Calculated properties

r2SCAN meta-GGA predicts that a Zn atom (bonded to 4 O; 3.08 Å from the defect) at interstitial H (charge -1; as a hydroxyl; nearest metals Ga at 2.3 Å, Zn at 2.6 Å, Ga at 2.6 Å, In at 2.8 Å and In at 2.8 Å) in amorphous 2:1:3 indium-gallium-zinc oxide (remark: such values missed their lab check; a learned potential made the glass; metals trap two of the electrons, and in HSE06 such forms are almost never as stable as charge +1; includes a lasting rearrangement of the glass; the sign means little, as η is near 1) has a quadrupole coupling C_Q of ⁶⁷Zn of 16.7 MHz and a field-gradient asymmetry η of 0.98.